{"formula": "Sc-doped GaAs (F-43m, 6.9×10²⁰ cm⁻³, 3.12% of Ga sites substituted)", "case": "periodically repeated neutral dopants, lattice constants fixed at the undoped r2SCAN values, no SOC", "xc": "HSE06 on r2SCAN geometries", "remark": "not checked against measurements", "mean energy of the lowest Sc d level in the conduction band (above the valence band edge) [eV]": 2.21, "bottom of the lowest Sc d level in the conduction band (above the valence band edge) [eV]": 2.21, "top of the lowest Sc d level in the conduction band (above the valence band edge) [eV]": 2.21, "filling of the lowest Sc d level in the conduction band [%]": 0.0, "share on Sc of the lowest Sc d level in the conduction band [%]": 40}